Simulation summary

Compound; Symmetry; System; Theory; Work function [eV]
TaPt2Pd; Pmmn; (001)-oriented surface, t_film = 14.5 Å; HISS; 5.2
Au8In2Ge; Immm; (001)-oriented surface, t_film = 11.8 Å; TM; 4.4
CaRuO3; R-3c; (11-20)-oriented surface, t_film = 5.5 Å; GGA-PBEsol; 4.6
WMoCrC3; P3m1; (11-20) surface, 7.1 Å film; HSEsol; 4.4